Simulation summary

formula & space group & method & result \\
\hline
CdZnGe$_2$O$_6$ & R3, no. 146 & a calculation of effective masses (r²SCAN on HSE06's structure, without spin-orbit coupling) & energy separation between the VBM and the opposite-spin valence band edge 0.00 eV \\
La$_2$SiCl$_2$ & R$\bar{3}$m, no. 166 & r²SCAN+D4 & crystal density 4.03 g/cm^3; signed distance to the hull of all other phases (positive above) 23 meV atom⁻¹ \\
CdZnTe$_2$ & P$\bar{4}$m2, no. 115 & r²SCAN+rVV10 & heat of formation -0.51 eV/atom \\
LiMgZn$_3$P$_3$ & Cm, no. 8 & DFT (r2SCAN) & crystal density 3.78 g/cm^3; signed distance to the hull of all other phases (positive above) 33 meV atom⁻¹; cohesive energy 2.75 eV/atom \\
BaMg$_4$Si$_2$ & P4$_2$/mnm, no. 136 & r²SCAN+rVV10, from the optical spectrum & conduction-electron plasma energy 3.07 eV \\
Ti2SiN & P63/mmc & DFT (r2SCAN) & net magnetic moment μ 0.00 Bohr magnetons per atom \\
K$_4$CaZnO$_4$ & I222, no. 23 & DFT (r2SCAN) & crystal density 2.98 g/cm^3; signed distance to the hull of all other phases (positive above) 68 meV atom⁻¹; cohesive energy 3.52 eV/atom \\
BaCu$_2$In & R$\bar{3}$m, no. 166 & DFT-PBEsol & V/N 24.2 A^3/atom \\
KSrSb$_2$O$_6$ & Fm$\bar{3}$m, no. 225 & DFT (r2SCAN) & V/N 13.5 A^3/atom \\
LiSn3 & Pm-3m & DFT-PBEsol & Allen–Dynes logarithmic average frequency 8.0 meV; defect-free London length λ$_L$ 32 nm; ξ$_0$ (clean limit) 127 nm; superconducting gap variation over the Fermi surface 31 %; λ⟨ω²⟩ 113 meV²; superconducting thermodynamic critical field B$_c$ at T = 0 K 59 mT \\
CaYSe$_2$ & R$\bar{3}$m, no. 166 & DFT (r2SCAN) & heat of formation -2.15 eV/atom \\
MgHf$_2$N$_3$ & P$\bar{3}$m1, no. 164 & DFT-PBEsol & V/N 11.2 A^3/atom \\
ScAuBe & Pnma & DFT (r2SCAN) & heat of formation -0.58 eV/atom \\
Sc$_2$BC$_2$ & I4/mmm, no. 139 & DFT (r2SCAN) & V/N 11.8 A^3/atom \\
GaSi$_2$N$_2$ & P$\bar{3}$m1, no. 164 & r²SCAN+rVV10 & smallest principal value of ħω_p 0.40 eV; fraction of incident solar radiation absorbed by a flat surface 35 %; plasmonic FOM (−Re ε/Im ε) at 633 nm 2.87; reflectance R at λ = 633 nm 69 %; visible light transmittance of a film 10 nm thick 80 %; difference in reflectivity between polarization directions at a wavelength of 633 nm 66 points \\
Li$_7$Ag$_2$As$_3$ & I$\bar{4}$m2, no. 119 & the Wannier-Mott model (on r²SCAN's masses and permittivity) & a$_{exc}$ (Wannier-Mott) 79.0 Å; exciton binding energy E$_b$ (Wannier–Mott model) 0.008 eV \\